Computed values

G₀W₀@r2SCAN (with r2SCAN's spin-orbit coupling added) gives the sodium indium hydride NaInH4 [Cmcm] a calculated E_g^dir (G0W0+SOC) of 7.02 eV and a calculated energy difference between the lowest direct and fundamental quasiparticle gaps (G₀W₀ including spin–orbit coupling) of 0.31 eV.
r2SCAN meta-GGA gives the hafnium ruthenium phosphide HfRuP [Pnma] a density of 11.52 g cm⁻³, a ΔE vs. competing phases of -113 meV/atom, an E_coh of 6.51 eV/atom and a Fermi-level density of states of 0.59 per eV per atom.